[scalar-relativistic r²SCAN] neon–gallium neutral-atom pair in isolation, lowest-lying state found, classical elastic scattering, repulsive part of the interaction, vs. relative kinetic energy (remark: not checked against measurements): diffusion cross-section Q⁽¹⁾ at E = 100 eV = 2.69 Å², diffusion cross-section Q⁽¹⁾ at E = 300 eV = 1.59 Å², diffusion cross-section Q⁽¹⁾ at E = 1000 eV = 0.744 Å², diffusion cross-section Q⁽¹⁾ at E = 3000 eV = 0.339 Å²
[r²SCAN] Mo-terminated A15 Mo3Al(001) / 7 atomic planes of Ta-terminated rock-salt TaN(111) / Mo-terminated A15 Mo3Al(001) junction, stacking sequence from the bottom, 5:15:5 surface-cell match, coherency strain at most 2.1%, relative azimuthal rotation of close-packed rows between neighbours 13° then 13° (remark: an idealized interface; a lower structure may exist): bottom Mo₃Al net charge per area (Bader partitioning) = -2.1 e/nm², Bader charge transfer per unit area, TaN (positive when the TaN donates electrons) = 4.2 e/nm², net Bader charge per area of the upper Mo₃Al = -2.1 e/nm²
[r²SCAN on r²SCAN+rVV10 geometries] bare NiSi(010), in the setting Pnma, whose b is the shortest axis, C atom (in C10H10Ru; bonded to 2 C and Ru, and to Si of the surface) of reacted RuCp2 (rearranged), coverage 0.89 per nm² (remark: the thin slab distorts; the surface is metastable, as it has a lower form; other products may be lower): ground-state q_Bader(C) = -0.67 e, net Bader charge of the core-ionized carbon atom, core-hole charge included = -1.39 e, screening electrons gained by the adsorbate with the core hole (Bader count, which overstates charge transfer) = 0.72
[r²SCAN] amorphous In-Ga-Zn oxide (In:Ga:Zn = 5:1:3), O atom (bonded to 3 In; 3.06 Å from the defect) at interstitial H (charge +1; as a hydroxyl; nearest metals In at 2.5 Å, In at 2.7 Å, Zn at 2.8 Å, In at 2.9 Å and In at 3.0 Å) (remark: such values missed their lab check; a learned potential made the glass): ¹⁷O QCC (C_Q) = 4.84 MHz, electric field gradient asymmetry parameter = 0.17